DFT results

Q: What does r²SCAN give for AgSc2Sn4 in No. 139?
A: The plasma frequency is 5.36 eV, the rms Fermi velocity is 7.74 ×10⁵ m/s, the resistivity times mean free path is 14.4 ×10⁻¹⁶ Ω m², the lowest plasma frequency is 4.60 eV, the highest plasma frequency is 5.70 eV and the resistivity times mean free path along best axis is 13.4 ×10⁻¹⁶ Ω m².

Q: What does r²SCAN give for Sc4TiCo5 in P4/mmm?
A: The plasma frequency is 4.08 eV, the rms Fermi velocity is 5.21 ×10⁵ m/s, the resistivity times mean free path is 16.3 ×10⁻¹⁶ Ω m², the lowest plasma frequency is 3.51 eV, the highest plasma frequency is 4.34 eV and the resistivity times mean free path along best axis is 14.5 ×10⁻¹⁶ Ω m².